Computed values

Task: estimate the PBEsol result for NiAl (CsCl prototype), Σ3 (111)[1-10] symmetric tilt grain boundary, W on Ni site (0.57 nm² per solute atom) (remark: not checked against measurements).
Answer: segregation energy at the most stable site, relative to a substitutional site in bulk NiAl (negative = favorable segregation) -0.50 eV

Task: estimate the RPBE result for P substituting for Ni at the coincidence interface of NiAl(110) with bcc Ta(110) (1 solute per 0.70 nm², 2:3 surface unit cell match, twist angle 0°, Ta strain 0.1% and 0.1%) (remark: not checked against measurements; an idealized interface, with no sites tried inside the Ta; the solute relaxes over 1 Å off that site).
Answer: segregation energy at the most stable site, relative to a substitutional site in bulk NiAl (negative = favorable segregation) -2.09 eV